* Ca<sub>3</sub>N<sub>2</sub> (calcium nitride) [I4/m]: r2SCAN formation energy from the elements -0.78 eV atom⁻¹ [lab value: Ca3N2 (Ia-3): formation enthalpy = -435 kJ/mol (298 K)]
* Nb<sub>3</sub>O<sub>7</sub> (niobium oxide) [I4/mmm]: r2SCAN bulk modulus 185 GPa
* Nb3N4 [Fd-3m]: r2SCAN mean atomic volume 12.1 Å3/atom
* YFeO<sub>3</sub> (yttrium iron oxide) [P6<sub>3</sub>cm]: r2SCAN G-modulus 74 GPa, E 194 GPa